{"compound": "trigonal IrPt₂(101̄0) surface", "space_group": "P3̄m1", "system": "film thickness 21.5 Å", "method": "MS0", "work function [eV]": 5.62}
{"compound": "La2CuSn6", "space_group": "Amm2", "system": "(010) surface, 4.5 Å film", "method": "HISS", "work function [eV]": 4.40}
{"compound": "LuB2C", "space_group": "Pbam", "system": "(010) surface, 13.5 Å film", "method": "r²SCAN", "work function [eV]": 3.59}
{"compound": "tetragonal Hf₄Rh₅Sc(1 1 0) surface", "space_group": "P4/mmm", "system": "film thickness 9.2 Å", "method": "LDA", "work function [eV]": 3.85}
{"compound": "AlGeTe₃", "system": "neutral Ge monovacancy in a sheet, periodic cell with 40 atoms", "method": "LDA", "remark": "doubtful", "work function [eV]": 5.63}
{"compound": "tetragonal AlCu₄(1 0 1) surface", "space_group": "I4/m", "system": "film thickness 9.2 Å", "method": "PBEsol", "work function [eV]": 4.51}
{"compound": "tetragonal BaCaSb(0 0 1) surface", "space_group": "P4/nmm", "system": "film thickness 17.6 Å", "method": "PBEsol", "work function [eV]": 2.16}
{"compound": "orthorhombic NiSiW(0 0 1) surface", "space_group": "Pnma", "system": "film thickness 3.5 Å", "method": "PBEsol", "work function [eV]": 4.33}
{"compound": "LaNi2SbN", "space_group": "Cmcm", "system": "(100) surface, 7.5 Å film", "method": "r²SCAN", "work function [eV]": 3.94}
{"compound": "trigonal Hf₆In₂N(101̄0) surface", "space_group": "P3̄m1", "system": "film thickness 10.8 Å", "method": "r²SCAN", "work function [eV]": 4.14}
{"compound": "tetragonal Ir₅ScTi₄(1 1 0) surface", "space_group": "P4/mmm", "system": "film thickness 6.2 Å", "method": "PBEsol", "work function [eV]": 4.39}
{"compound": "ZrFeSb", "space_group": "P63mc", "system": "(11-20) surface, 8.6 Å film", "method": "PBEsol", "remark": "doubtful: the cells may be in different spin or electronic states, so their differences needn't come from the stated change", "work function [eV]": 4.14}
{"compound": "orthorhombic NaNiO₂(1 0 0) surface", "space_group": "Pmmn", "system": "film thickness 11.2 Å", "method": "PBEsol", "remark": "doubtful", "work function [eV]": 4.21}
{"compound": "monoclinic IrNa₂O₄(0 0 1) surface", "space_group": "C2/m", "system": "film thickness 5.2 Å", "method": "TASK", "work function [eV]": 4.20}
{"compound": "tetragonal Rh₅TiZn₂(1 0 0) surface", "space_group": "I4/mmm", "system": "film thickness 3.9 Å", "method": "PBEsol", "work function [eV]": 4.86}
{"compound": "LaIrIn2", "space_group": "Cmcm", "system": "(001) surface, 16.3 Å film", "method": "r²SCAN", "work function [eV]": 3.92}
{"compound": "hexagonal Au₂BiSn(112̄0) surface", "space_group": "P6̄m2", "system": "film thickness 8.9 Å", "method": "HISS", "work function [eV]": 4.51}
{"compound": "orthorhombic InPSr(1 0 0) surface", "space_group": "Pnma", "system": "film thickness 14.8 Å", "method": "HSE06", "remark": "doubtful: this k-mesh is coarse for a metal", "work function [eV]": 4.06}
{"compound": "rhombohedral Cu₂Ni₃(101̄1) surface", "space_group": "R3̄m", "system": "film thickness 8.5 Å", "method": "optB88-vdW", "work function [eV]": 4.74}
{"compound": "tetragonal SbScSe(1 1 0) surface", "space_group": "P4/nmm", "system": "film thickness 8.0 Å", "method": "HSE06", "work function [eV]": 3.85}
{"compound": "IrLa₂MgO₆", "system": "slab model of the (010) surface, ~8 Å thick, outermost O replaced by Se", "method": "HSE06", "work function [eV]": 4.88}
{"compound": "orthorhombic Pd₅Rh(0 1 0) surface", "space_group": "Cmmm", "system": "film thickness 11.6 Å", "method": "PBEsol", "work function [eV]": 5.18}
{"compound": "TaV₅W₆", "system": "slab model of the (001) surface, parent-cubic {110} orientation, thickness of about 13 Å, with replacement of the outermost vanadium by titanium", "method": "PBEsol", "work function [eV]": 4.82}
{"compound": "trigonal Mo₅Ta(112̄0) surface", "space_group": "P3̄m1", "system": "film thickness 4.5 Å", "method": "r²SCAN", "work function [eV]": 4.46}
{"compound": "tetragonal AuPd₂Zr(1 0 0) surface", "space_group": "I4/mmm", "system": "film thickness 8.1 Å", "method": "r²SCAN", "work function [eV]": 4.26}
{"compound": "tetragonal PtRhTiZn(1 0 0) surface", "space_group": "I4̄m2", "system": "film thickness 6.0 Å", "method": "PBEsol", "work function [eV]": 4.60}
{"compound": "tetragonal NiSi₂Ti(1 0 1) surface", "space_group": "P4/nmm", "system": "film thickness 9.8 Å", "method": "vdW-DF3-opt1", "work function [eV]": 4.97}
{"compound": "La3Pt2Si4", "space_group": "C2/m", "system": "(110) surface, 7.8 Å film", "method": "LDA", "work function [eV]": 3.71}
{"compound": "hexagonal CoInNi₂Sb(112̄0) surface", "space_group": "P6̄m2", "system": "film thickness 6.2 Å", "method": "r²SCAN", "work function [eV]": 4.50}
{"compound": "Ir(3 1 1) surface", "system": "film thickness 6.9 Å", "method": "r2SCAN+SOC", "work function [eV]": 5.29, "experiment": "Ir (Fm-3m): work function = 5.27 eV (thermionic)"}
{"compound": "orthorhombic MoNi₂(0 0 1) surface", "space_group": "Cmcm", "system": "film thickness 6.2 Å", "method": "MS1", "work function [eV]": 4.87}
{"compound": "monoclinic Ag₃BaSb₂(1 1 0) surface", "space_group": "C2/m", "system": "film thickness 13.2 Å", "method": "HISS", "work function [eV]": 3.58}